When a Zn atom (bonded to 4 O; 2.26 Å from the defect) at an O vacancy (charge +2; the missing O was bonded to 2 In and 2 Zn; nearest metals Zn at 1.9 Å, Zn at 2.3 Å, In at 2.3 Å, In at 3.0 Å and Zn at 3.3 Å) in amorphous InGaZnO4 of low density (4.75 g/cm³) is calculated with r2SCAN meta-GGA (remark: such values missed their lab check; a learned potential made the glass; the structure isn't a minimum in HSE06; includes a lasting rearrangement of the glass), the electric quadrupole interaction constant C_Q(⁶⁷Zn) is 37.7 MHz and the quadrupole asymmetry parameter η is 0.65.
We ran HSE06 on r²SCAN geometries on a Zn atom (bonded to 4 O; 2.96 Å from the defect) at an O vacancy holding one H (charge -1; as H on metal; the missing O was bonded to 2 In and 2 Zn; nearest metals In at 1.7 Å, Zn at 1.9 Å, Zn at 2.0 Å, Zn at 2.6 Å and Zn at 3.3 Å) in In-Ga-Zn oxide (amorphous, 1:1:2 metal atomic ratio) (remark: such values missed their lab check; a learned potential made the glass; it may ionize in a larger cell; metals trap two of the electrons, and in HSE06 such forms are almost never as stable as charge +1; includes a lasting rearrangement of the glass) and found that its electric quadrupole interaction constant C_Q(⁶⁷Zn) is 20.1 MHz.
We ran LAK on r²SCAN geometries on a Zn atom (bonded to 5 O at 1.94 to 2.23 Å) in In-Ga-Zn oxide (amorphous, 1:1:4 metal atomic ratio) (undefected host, quenched structure no. 3) (remark: such values missed their lab check; a learned potential made the glass) and found that its electric quadrupole interaction constant C_Q(⁶⁷Zn) is 14.9 MHz.
When a Zn atom (bonded to 4 O; 3.80 Å from the defect) at interstitial H (charge -1; as H on metal; nearest metals Zn at 1.7 Å, In at 1.9 Å, In at 2.6 Å, Zn at 2.7 Å and In at 3.0 Å) in In-Ga-Zn oxide (amorphous, 2:1:1 metal atomic ratio) is calculated with r2SCAN meta-GGA (remark: such values missed their lab check; a learned potential made the glass; usually not the lowest form at this charge), the electric quadrupole interaction constant C_Q(⁶⁷Zn) is 16.5 MHz and the quadrupole asymmetry parameter η is 0.89.